First-principles data

Compound  Symmetry  Case  Functional  Remark  Result  expt.
cotunnite strontium fluoride  -  -  GGA-PBEsol  without LO-TO splitting  highest zone-center phonon frequency 370 cm⁻¹  SrF2 (fluorite, Fm-3m): highest zone-centre phonon = 383 cm⁻¹ (300 K)
NaK<sub>3</sub>C<sub>4</sub>N<sub>4</sub>  Fmm2  -  vdW-DF3-opt1  doubtful  hole mass (harmonic mean over directions) 4.380 m_e  -
AlIrCoTa  Pmmm  with the lattice vectors of TaRuIrAl  GGA-PBEsol  -  net magnetic moment 0.23 μB per atom  -
Al<sub>3</sub>CuAgPt  Pmm2  -  r2SCAN-L  doubtful: it includes the strain energy of another functional's geometry  formation energy -0.33 eV per atom  -